Formula & Symmetry & Functional & Number of electrons in occupied 5d states per Au atom & Au 5d-band center vs. E_F (occupied states) [eV] \\
\hline
intermetallic La3Rh7Au2 & R-3m & r2SCAN meta-GGA & 9.5 & -4.85 \\